Simulation summary

DFT-HSE06 gives an added N atom (bonded to 1 O at 1.34 Å and 2 Al at 1.90 to 1.91 Å; 2.5 Å into the amorphous Al2O3 from the interface) at an O vacancy with added N (charge +2; spin moment 1 μB; 2.5 Å into the amorphous Al2O3 from the interface) in a stack of amorphous Al2O3 on amorphous InGaZnO4 (remark: one small model of the interface; includes a wider rearrangement of the stack; atoms move off their sites) a ground-state IAO charge of N of -0.37 e.
HSE06 on r²SCAN geometries predicts that an O atom (bonded to 2 In and 1 Ga; 3.62 Å from the defect) at interstitial H (charge -1; as H on metal; nearest metals In at 1.7 Å, Ga at 2.9 Å, In at 3.0 Å, In at 3.4 Å and In at 3.4 Å) in amorphous In-Ga-Zn oxide (In:Ga:Zn = 3:1:2) (remark: such values missed their lab check; a learned potential made the glass; usually not the lowest form at this charge) has a ¹⁷O QCC (C_Q) of 4.81 MHz.